Crystal	Symmetry	Functional	Result	observed
cubic perovskite BaO3Ti	-	DFT-PBEsol	Voigt–Reuss–Hill shear modulus 116.4 GPa; Young's modulus (Voigt–Reuss–Hill average) 287.2 GPa; second-order elastic constant C11 319.0 GPa; second-order elastic constant C12 110.0 GPa; second-order elastic constant C44 125.1 GPa	Young's modulus 120 GPa (cubic, ceramic, above Tc), C11 214 GPa (cubic), C12 140 GPa (cubic), C44 108 GPa (cubic, single crystal, paraelectric phase); BaO3Ti (tetragonal, P4mm): shear modulus 67 GPa (polycrystal, 293 K)
Cd2V2O7	C2/m	PET-MAD-S 1.6 (machine-learned potential)	Voigt–Reuss–Hill shear modulus 29.32 GPa; Young's modulus (Voigt–Reuss–Hill average) 79.68 GPa; Poisson's ratio (Voigt–Reuss–Hill average) 0.359; longitudinal wave speed cL in a polycrystal 5.318 km/s; isotropic aggregate VS 2.494 km/s; Debye temperature derived from elastic moduli 346.4 K	-